DFT results

formula & functional & result \\
\hline
O on Re(0001) under +2% strain & r²SCAN (VASP, cutoff ev: 700) & O adsorption energy at 1/4 ML coverage -3.90 eV; differential E$_{ad}$ of O (θ from 1/4 to 1/2 ML) -3.85 eV \\
O on Pd(111) under +1% strain & the mean of r²SCAN and BEEF-vdW & O adsorption energy at 1/4 ML coverage -1.45 eV; differential E$_{ad}$ of O (θ from 1/4 to 1/2 ML) -0.72 eV; differential O adsorption energy from 1/2 to 1 ML 0.51 eV; change in surface work function upon adsorption of 1/4 ML 0.55 eV; ν$_⊥$(O) at 1/4 ML 432 cm-1; ΔE$_{swap}$ of the top two layers with O adsorbed 0.00 eV/atom \\
oxygen on a monolayer of Sc on Zr(0001) & the mean of r²SCAN and BEEF-vdW & O adsorption energy at 1/4 ML coverage -6.16 eV; ΔE$_{swap}$ of the top two layers with O adsorbed 0.48 eV/atom \\
oxygen on Ni(111) at +2% strain & r²SCAN (our DFT code, free layers: 2, k points: 12, layers: 4) & O adsorption energy at 1/4 ML coverage -2.70 eV \\
O on Sc(0001) under -2% strain & BEEF-vdW (VASP, free layers: 2, k points: 12, layers: 4, vacuum ang: 16) & O adsorption energy at 1/4 ML coverage -6.13 eV; differential E$_{ad}$ of O (θ from 1/4 to 1/2 ML) -6.12 eV \\
oxygen on a monolayer of Cu on Rh(111) & r²SCAN (our DFT code, free layers: 2, k points: 12, layers: 4) & O adsorption energy at 1/4 ML coverage -2.21 eV; differential E$_{ad}$ of O (θ from 1/4 to 1/2 ML) -1.10 eV \\
chemisorbed oxygen on Pt/Os(0001) capped with one monolayer of Os (+3% strain) & r²SCAN (VASP, free layers: 2, k points: 12, layers: 4) & O adsorption energy at 1/4 ML coverage -3.28 eV; change in surface work function upon adsorption of 1/4 ML -0.23 eV \\
oxygen adsorbed on a single atomic layer of nickel on copper (111) subjected to +7.5% strain & the mean of r²SCAN and BEEF-vdW & O adsorption energy at 1/4 ML coverage -2.90 eV; differential E$_{ad}$ of O (θ from 1/4 to 1/2 ML) -2.34 eV; change in surface work function upon adsorption of 1/4 ML 0.60 eV; ν$_⊥$(O) at 1/4 ML 355 cm-1; ΔE$_{swap}$ of the top two layers with O adsorbed 0.38 eV/atom \\
chemisorbed oxygen on Au/Ag(111) capped with one monolayer of Ag (+2.5% strain) & r²SCAN (our DFT code, four layers) & O adsorption energy at 1/4 ML coverage -0.70 eV \\
oxygen on a monolayer of V on Mo(110) & RPA (VASP, free layers: 2, layers: 4) & O adsorption energy at 1/4 ML coverage -5.20 eV \\
O on Fe(110) under -1.3% strain & RPA (VASP) & O adsorption energy at 1/4 ML coverage -3.33 eV \\
oxygen on Mo_ML/Rh/Ir(111) & HSE06 (our DFT code, free layers: 2, k points: 12, layers: 4) & O adsorption energy at 1/4 ML coverage -4.36 eV; differential E$_{ad}$ of O (θ from 1/4 to 1/2 ML) -4.35 eV; change in surface work function upon adsorption of 1/4 ML -0.29 eV \\
oxygen on +2%-strained Rh_ML/Os/Pt(111) & HSE06 (VASP, free layers: 2, layers: 4) & O adsorption energy at 1/4 ML coverage -1.74 eV; differential E$_{ad}$ of O (θ from 1/4 to 1/2 ML) -1.38 eV; change in surface work function upon adsorption of 1/4 ML 1.13 eV \\
oxygen on a monolayer of Tc on Cu on Tc(0001) & HSE06 (VASP, free layers: 2, layers: 4) & O adsorption energy at 1/4 ML coverage -3.76 eV; change in surface work function upon adsorption of 1/4 ML -0.09 eV \\
oxygen on a monolayer of Tc on Ir on Mo(110) at -3% strain & r²SCAN (our DFT code) & O adsorption energy at 1/4 ML coverage -5.36 eV \\
oxygen on the (110) face of vanadium & r²SCAN (VASP, four layers) & O adsorption energy at 1/4 ML coverage -5.41 eV; change in surface work function upon adsorption of 1/4 ML -0.28 eV \\
O* on the Ag(111)-supported Al monolayer & r²SCAN (VASP) & O adsorption energy at 1/4 ML coverage -4.33 eV; ν$_⊥$(O) at 1/4 ML 415 cm-1 \\
oxygen adsorbed on a single atomic layer of rhenium on technetium (0001) subjected to +6.5% strain & the mean of r²SCAN and BEEF-vdW & O adsorption energy at 1/4 ML coverage -3.93 eV; ΔE$_{swap}$ of the top two layers with O adsorbed -0.22 eV/atom \\
oxygen on Ti(0001) at -3% strain & the mean of r²SCAN and BEEF-vdW & O adsorption energy at 1/4 ML coverage -6.02 eV; differential E$_{ad}$ of O (θ from 1/4 to 1/2 ML) -5.54 eV; differential O adsorption energy from 1/2 to 1 ML -4.69 eV; change in surface work function upon adsorption of 1/4 ML -0.18 eV; ν$_⊥$(O) at 1/4 ML 469 cm-1; ΔE$_{swap}$ of the top two layers with O adsorbed 0.00 eV/atom \\
oxygen on +6%-strained Tc_ML/Ir/Re(0001) & HSE06 (our DFT code, cutoff ev: 500, k points: 12, vacuum ang: 18) & O adsorption energy at 1/4 ML coverage -3.81 eV; change in surface work function upon adsorption of 1/4 ML 0.21 eV \\
O on Ir(111) under +5% strain & the mean of r²SCAN and BEEF-vdW & O adsorption energy at 1/4 ML coverage -2.14 eV; differential E$_{ad}$ of O (θ from 1/4 to 1/2 ML) -1.46 eV; differential O adsorption energy from 1/2 to 1 ML -1.04 eV; ΔE$_{swap}$ of the top two layers with O adsorbed 0.00 eV/atom \\
oxygen on Pt(111) at +2.4% strain & r²SCAN (VASP, free layers: 3, k points: 12, layers: 6) & O adsorption energy at 1/4 ML coverage -1.45 eV \\
chemisorbed oxygen on Nb/Zr(0001) capped with one monolayer of Zr & the mean of r²SCAN and BEEF-vdW & O adsorption energy at 1/4 ML coverage -6.18 eV; ΔE$_{swap}$ of the top two layers with O adsorbed 0.51 eV/atom \\
oxygen adsorbed on a single atomic layer of technetium on rhodium (111) subjected to +5.5% strain & r²SCAN (our DFT code, free layers: 2, k points: 12, layers: 4) & O adsorption energy at 1/4 ML coverage -4.20 eV; differential E$_{ad}$ of O (θ from 1/4 to 1/2 ML) -3.81 eV \\